Relaxed structures from a DFT study of a free-standing 0.78 nm diameter [100] nanowire of CoSi (P213); 20 atoms per repeat

They can include metastable forms, forms that only their symmetry keeps from distorting, and reference structures, such as a clean host or a free molecule. Many lattices were held, and may come from another functional.

A wire (10 Co and 10 Si atoms, spin-polarized), relaxed in r2SCAN:
20
Lattice="4.3833 0 0 0 18 0 0 -9 15.5885" pbc="T F F"
Si 0.629 2.327 5.335
Co 1.532 4.449 5.292
Si 0.663 6.647 5.348
Si 3.712 4.39 5.805
Co 2.828 2.29 6.089
Co 2.847 6.554 6.072
Co 0.589 1.415 7.426
Si 1.531 3.535 7.419
Co 0.636 5.62 7.377
Si 1.599 7.874 7.545
Si 2.849 5.678 8.143
Co 3.786 7.753 8.054
Si 2.795 1.376 8.163
Co 3.768 3.552 8.208
Co 1.526 4.41 9.523
Si 0.623 6.592 9.65
Si 0.737 2.191 9.654
Co 2.926 2.324 10.234
Co 2.803 6.56 10.217
Si 3.719 4.464 10.332
